At the harmonic transition-state theory on rev-vdW-DF2 level, HCHO* → HCO* + H* on Ru(0001) precovered with 2.0 CH2CHCHCH2/nm² (periodic surface cell of 1.02 square nanometres) (remark: this method missed its lab check on clean surfaces' barriers; an adsorbed state may be short-lived) shows a 300 °C reverse rate constant per site at unit coverages, log10(k/s⁻¹) of 8.3.
At the harmonic transition-state theory on optB88-vdW//rev-vdW-DF2 level, the reaction SiCl3N(C(CH3)(NCH3))(CH3)* → SiCl2N(C(CH3)(NCH3))(CH3)* + Cl* on Ni/Si-terminated NiSi(010) (axes b < a < c) (remark: the same calculation in rev-vdW-DF2 missed its lab check on barriers; the saddle is mainly another motion than the bond's breaking) shows a 300 °C reverse rate constant per site at unit coverages, log10(k/s⁻¹) of -2.4 and a log₁₀ of the surface reaction probability per collision from the gas phase at 300 °C of 0.0.
According to harmonic transition-state theory on r²SCAN+rVV10//rev-vdW-DF2, scission of surface-bound CH3OH into surface-bound CH3 and OH on Mo(110) predosed with Cl to 5.3 atoms/nm² (periodic surface cell of 1.12 square nanometres) (remark: the same calculation in rev-vdW-DF2 missed its lab check on clean surfaces' barriers; the layer rearranges into a higher form than its reference, and a lower one may exist; a structure isn't fully relaxed; a lower path, on which other bonds change too, may exist) has a 300 °C reverse rate constant per site at unit coverages, log10(k/s⁻¹) of -8.2.
According to harmonic transition-state theory on optB88-vdW//rev-vdW-DF2, the reaction Rh(MeCp)(chd)* + O* → Rh(cyclo[CH2CHCHCHCHCH])(MeCp)* + OH* on Rh(100) (chd: 1,3-cyclohexadiene) (remark: the same calculation in rev-vdW-DF2 missed its lab check on barriers; a bond is so stretched that an adsorbate may be little more than its pieces) has a 300 °C reverse rate constant per site at unit coverages, log10(k/s⁻¹) of -12.2.
According to harmonic transition-state theory on RPBE//rev-vdW-DF2, SiH2I2(ads) → SiH2I(ads) + I(ads) on Si-terminated NbSi2(10-12), N(CH3)2-precovered at 3.9 nm⁻² (periodic surface cell of 1.53 square nanometres) (remark: the layer rearranges into a higher form than its reference, and a lower one may exist; only an estimate, as no saddle converged) has a 300 °C reverse rate constant per site at unit coverages, log10(k/s⁻¹) of -4.1.